## orthorhombic NbCr₂InB₄ (Pmmm)
PET-OMat-S (machine-learned potential) results
E_form: -0.33 eV atom⁻¹

## rhombohedral KNaSrCaI₆ (R3)
DFT (r2SCAN) results
E_form: -1.90 eV atom⁻¹

## trigonal Cs₂UI₆ (P3̄m1)
SevenNet-0 (machine-learned potential) results
E_form: -1.37 eV atom⁻¹

## orthorhombic Hg₂SeTe (I2₁2₁2₁)
SCAN+rVV10 results
remark: doubtful: it includes the strain energy of another functional's geometry
E_form: -0.15 eV atom⁻¹

## GeSSe (P2)
DFT (LDA) results
E_form: -0.26 eV atom⁻¹

## orthorhombic AgAuGa₂Se₄ (Ama2)
DFT (r2SCAN) results
E_form: -0.39 eV atom⁻¹

## hexagonal HfS (P6₃/mmc)
DFT (LDA) results
E_form: -1.71 eV atom⁻¹

## WMo2NbO8 (P2/m)
DFT (r2SCAN) results
E_form: -2.22 eV atom⁻¹

## CsKSF6 (P312)
DFT (PBEsol) results
E_form: -2.15 eV atom⁻¹

## monoclinic Ti₄PAsSb₂ (P2/m)
DFT (r2SCAN) results
E_form: -0.82 eV atom⁻¹

## trigonal Pb₃MnBi₂O₉ (P3̄m1)
hybrid DFT (HSE06) results
E_form: -0.95 eV atom⁻¹

## tetragonal Sc₅Pt₄Si (P4/mmm)
MS-B86bl results
E_form: -1.08 eV atom⁻¹

## tetragonal Au₇Al (I4/mmm)
DFT (PBEsol) results
E_form: -0.13 eV atom⁻¹

## tetragonal Sr₂Ca₂Sb₂Se (I4/mmm)
DFT (LDA) results
remark: doubtful: it includes the strain energy of another functional's geometry
E_form: -1.25 eV atom⁻¹

## tetragonal La₂Cu₄P₃ (I4̄m2)
MACE-MPA-0 (machine-learned potential) results
E_form: -0.73 eV atom⁻¹

## rhombohedral Cd₇Se₆Te (R3m)
vdW-DF results
remark: doubtful: it includes the strain energy of another functional's geometry
E_form: -0.59 eV atom⁻¹

## cubic NaSrTiBiO₆ (F4̄3m)
DFT (r2SCAN) results
E_form: -2.31 eV atom⁻¹

## cubic HfNi₂Sb (Fm3̄m)
DFT (r2SCAN) results
remark: doubtful: it includes the strain energy of another functional's geometry
E_form: -0.40 eV atom⁻¹

## hexagonal Zr₃Ru₃Si₂Ge (P6̄2m), ordering with P6̄2m symmetry, 42% of pairs unlike
DFT (PBEsol) results
E_form: -0.95 eV atom⁻¹

## Ba2RuFeO6 (Fm-3m)
DFT (PBEsol) results
remark: doubtful
E_form: -1.98 eV atom⁻¹

## HgScAlSe2Te2 (C2)
hybrid DFT (HSE06) results
E_form: -0.85 eV atom⁻¹

## Ca3YNP2 (Immm)
MACE-MPA-0+D3(BJ) (machine-learned potential) results
E_form: -1.29 eV atom⁻¹

## orthorhombic Cd₃SnSe₃Te (Amm2)
r2SCAN+rVV10 results
remark: doubtful: it includes the strain energy of another functional's geometry
E_form: -0.52 eV atom⁻¹

## monoclinic C₃Cl₃N₃ (C2/c)
DFT (LDA) results
remark: doubtful: it includes the strain energy of another functional's geometry
E_form: -0.19 eV atom⁻¹

## K2I3BrF2 (I4mm)
DFT (PBEsol) results
E_form: -1.44 eV atom⁻¹

## orthorhombic HfTiW₂Si₂ (Amm2)
hybrid DFT (HSE06) results
E_form: -0.16 eV atom⁻¹

## monoclinic Ag₄NiIn₃ (P2/m)
DFT (r2SCAN) results
remark: doubtful: it includes the strain energy of another functional's geometry
E_form: 0.02 eV atom⁻¹

## tetragonal Y₁₂AlSn₃ (P4/mmm)
hybrid DFT (HSE06) results
remark: doubtful: it includes the strain energy of another functional's geometry
E_form: -0.38 eV atom⁻¹

## tetragonal Y₂Ni₄InSi₃ (P4̄m2)
SevenNet-l3i5 (machine-learned potential) results
E_form: -0.70 eV atom⁻¹

## SnGe3Pb6 (R3m)
vdW-DF3-opt2 results
remark: doubtful: it includes the strain energy of another functional's geometry
E_form: 0.30 eV atom⁻¹

## BaAu2SnSeS3 (P1)
SevenNet-0 (machine-learned potential) results
E_form: -0.75 eV atom⁻¹

## cubic KHgCl₃ (Pm3̄m)
SCAN results
remark: doubtful: it includes the strain energy of another functional's geometry
E_form: -1.33 eV atom⁻¹
experiment: KHgCl3 (phase not stated): formation enthalpy -671.1 kJ/mol